monoclinic ZnMg5O6 (C2/m, no. 12) by HSE06 -> calculated band gap Eg 5.5 eV
monoclinic Al2TeSe2 (Cc, no. 9) by HSE06 -> calculated band gap Eg 1.9 eV
cubic ScBi3O6 (Ia-3, no. 206) by HSE06 -> calculated band gap Eg 3.3 eV
monoclinic Ti2PbO6 (C2/m, no. 12) by r2SCAN+U -> calculated band gap Eg 1.4 eV
monoclinic N2H11PO8S (Pc, no. 7) by r2SCAN+rVV10 -> calculated band gap Eg 6.0 eV
tetragonal AgLi2AsS4 (I-42m, no. 121) by HSE06 -> calculated band gap Eg 2.5 eV
orthorhombic MgLi2Br4 (Cmmm, no. 65) by HSE06 -> calculated band gap Eg 5.8 eV
Mg2CoH5 (I4mm) by HSE06 -> calculated band gap Eg 1.0 eV [observed: Mg2CoH5 (P4/nmm): band gap 2.0 eV (empty Mg p-states to valence band edge, X-ray absorption and emission)]